NbSiC2 [R3m], (11-20)-oriented surface, 8.0 Å slab by PET-OMAD-S (machine-learned potential) → specific surface energy 2.0 J/m2
Co-Ag compound CoAg [P-6m2], (11-20)-oriented surface, 4.1 Å slab by DFT-PBE → specific surface energy 1.2 J/m2
K2S [Fm-3m], (111) surface, 4.3 Å film by DFT-r2SCAN → specific surface energy 0.2 J/m2
MnFe2 [P-3m1], (0001) surface, 4.9 Å film by MEAM (force field) → specific surface energy 2.0 J/m2
zinc oxide, (10-10)-oriented surface, 11.2 Å slab by Tersoff (force field) → specific surface energy 0.6 J/m2
aluminum, (110)-oriented surface, 8.5 Å slab by SevenNet-0 (machine-learned potential) → specific surface energy 0.7 J/m2 [experiment: Al (Fm-3m): mean surface energy 1.08 J/m² (solid at melting point)]
ZrTi2N3 [C2/m], (100) surface, 19.6 Å film by DFT (LDA) (remark: doubtful: it includes the strain energy of another functional's geometry) → specific surface energy 1.5 J/m2
beta1-NiZn, (110)-oriented surface, 7.7 Å slab by DFT-PBE → specific surface energy 1.6 J/m2
Pt [Fm-3m], (001) surface, 15.6 Å film by DFT (LDA) → specific surface energy 2.5 J/m2 [experiment: Pt (Fm-3m): mean surface energy 2.28 J/m² (solid at melting point)]
rock-salt SnTe [Fm-3m], (001) surface, 6.3 Å film by DFT-PBEsol → specific surface energy 0.2 J/m2
LaMn2Si2 [I4/mmm], (101) surface, 7.5 Å film by PET-OMat-S (machine-learned potential) → specific surface energy 1.5 J/m2
rock-salt YBi [Fm-3m], (110) surface, 8.8 Å film by PET-OMat-S (machine-learned potential) → specific surface energy 0.9 J/m2
rhombohedral Bi [R-3m], (11-20) surface, 13.7 Å film by DFT (LDA) → specific surface energy 0.5 J/m2 [experiment: Bi (phase not stated): mean surface energy 0.55 J/m² (523 K)]
Cd [I4/mmm], (001) surface, 4.3 Å film by DFT-PBEsol → specific surface energy 0.8 J/m2 [experiment: Cd (phase not stated): mean surface energy 0.67 J/m² (573 K)]
zinc-blende copper(I) chloride [F-43m], (110)-oriented surface, 5.6 Å slab by PET-OMat-S+D3(BJ) (machine-learned potential) → specific surface energy 0.2 J/m2
MgCdTe2 (magnesium cadmium telluride) [I-42d], (110)-oriented surface, 6.9 Å slab by MACE-MPA-0 (machine-learned potential) → specific surface energy 0.2 J/m2